Within transition-state theory on RPBE with PBEsol's prefactor, a single B adatom on Ru(10-10) (remark: the same calculation in r2SCAN+rVV10 missed its lab check on barriers; the slab's magnetism may be an artefact) is found to have a k_hop per path along the easiest direction (T = 25 °C) of 0.93 s⁻¹, a k_hop per path along the easiest direction (T = 100 °C) of 380 s⁻¹, a k_hop per path along the easiest direction (T = 250 °C) of 350000 s⁻¹ and a k_hop per path along the easiest direction (T = 400 °C) of 1.6e+07 s⁻¹. an isolated Ti adatom on Ti(0001) biaxially compressed by 3% was studied in transition-state theory on r2SCAN+rVV10 (remark: not checked against measurements; the clean slab's structure differs between functionals; the prefactor is assumed, and may be tenfold off), where its k_hop per path along the easiest direction (T = 25 °C) equals 7.2e+08 s⁻¹, its k_hop per path along the easiest direction (T = 100 °C) equals 5.5e+09 s⁻¹, its k_hop per path along the easiest direction (T = 250 °C) equals 6.2e+10 s⁻¹ and its k_hop per path along the easiest direction (T = 400 °C) equals 2.5e+11 s⁻¹. Within transition-state theory on PBEsol, an individual C atom on the (100) surface of Ag (remark: the same calculation in r2SCAN+rVV10 missed its lab check on barriers; the saddle lies beneath the surface; the prefactor is assumed, and may be tenfold off) is found to have a k_hop per path along the easiest direction (T = 25 °C) of 8.7e-05 s⁻¹, a k_hop per path along the easiest direction (T = 100 °C) of 0.27 s⁻¹, a k_hop per path along the easiest direction (T = 250 °C) of 2700 s⁻¹ and a k_hop per path along the easiest direction (T = 400 °C) of 480000 s⁻¹. a single Al adatom on 1.5%-biaxially-tensile-strained monolayer WSe2 was studied in transition-state theory on r2SCAN+rVV10 (remark: this method missed its lab check on barriers; may depend on the cell and k-mesh), where its k_hop per path along the easiest direction (T = 25 °C) equals 1.6e+09 s⁻¹, its k_hop per path along the easiest direction (T = 100 °C) equals 9.7e+09 s⁻¹, its k_hop per path along the easiest direction (T = 250 °C) equals 7.4e+10 s⁻¹ and its k_hop per path along the easiest direction (T = 400 °C) equals 2.3e+11 s⁻¹. Within transition-state theory on r2SCAN+rVV10, an individual Au atom on the (110) surface of Cu (remark: this method missed its lab check on barriers) is found to have a k_hop per path along the easiest direction (T = 25 °C) of 180000 s⁻¹, a k_hop per path along the easiest direction (T = 100 °C) of 4.3e+06 s⁻¹, a k_hop per path along the easiest direction (T = 250 °C) of 1.7e+08 s⁻¹ and a k_hop per path along the easiest direction (T = 400 °C) of 1.3e+09 s⁻¹. Co/β-Si3N4(0001) (single adatom, clean surface) was studied in transition-state theory on rev-vdW-DF2 with r2SCAN+rVV10's prefactor (remark: the same calculation in r2SCAN+rVV10 missed its lab check on barriers; the adatom is metastable, as it's lower once it enters or rearranges the surface; the surface is metastable, as it has a lower form), where its k_hop per path along the easiest direction (T = 25 °C) equals 4.6e-13 s⁻¹, its k_hop per path along the easiest direction (T = 100 °C) equals 4.8e-08 s⁻¹, its k_hop per path along the easiest direction (T = 250 °C) equals 0.025 s⁻¹ and its k_hop per path along the easiest direction (T = 400 °C) equals 38 s⁻¹. Within transition-state theory on RPBE with rev-vdW-DF2's prefactor, a single O adatom on uncoated RuAl(110) (remark: the same calculation in r2SCAN+rVV10 missed its lab check on barriers) is found to have a k_hop per path along the easiest direction (T = 25 °C) of 430 s⁻¹, a k_hop per path along the easiest direction (T = 100 °C) of 51000 s⁻¹, a k_hop per path along the easiest direction (T = 250 °C) of 1.2e+07 s⁻¹ and a k_hop per path along the easiest direction (T = 400 °C) of 2.4e+08 s⁻¹. an individual Si atom on the (111) surface of Al was studied in transition-state theory on r2SCAN+rVV10 (remark: this method missed its lab check on barriers; the prefactor is assumed, and may be tenfold off; only a scale, as the barrier is under 3 kT), where its k_hop per path along the easiest direction (T = 25 °C) equals 7e+11 s⁻¹, its k_hop per path along the easiest direction (T = 250 °C) equals 3.1e+12 s⁻¹ and its k_hop per path along the easiest direction (T = 400 °C) equals 5.3e+12 s⁻¹.